{"formula": "LiAlSn2B4O12", "sg": "No. 148", "xc": "r²SCAN", "bulk modulus B_0 [GPa]": 129}
{"formula": "GaCu", "sg": "No. 194", "xc": "r²SCAN+rVV10", "shear modulus [GPa]": 40, "Young's modulus [GPa]": 107}
{"formula": "LaNiGe2", "sg": "Cmcm", "xc": "r²SCAN", "volume [A^3/atom]": 19.3}
{"formula": "AlBe2CuO4(10-10) slab", "sg": "No. 164", "xc": "r²SCAN+U", "surface energy [J m⁻²]": 1.38}
{"formula": "GaBe3Ti2", "sg": "No. 194", "xc": "r²SCAN", "remark": "the magnetic order is undecided", "net magnetic moment μ [μ_B/atom]": 0.41}
{"formula": "Cu3Bi2YO3Se3", "sg": "No. 59", "case": "point defect H_i", "xc": "the study of a defect (r²SCAN, against HSE06's band edges)", "defect formation energy for a midgap Fermi level, minimized over the allowed atomic chemical potentials [eV]": 1.92}
{"formula": "Zr3In2N2", "sg": "P-3m1", "xc": "r²SCAN+rVV10", "heat of formation [eV atom⁻¹]": -1.23}
{"formula": "AlTe", "sg": "No. 194", "xc": "r²SCAN+rVV10", "net magnetic moment μ [μ_B/atom]": 0.00}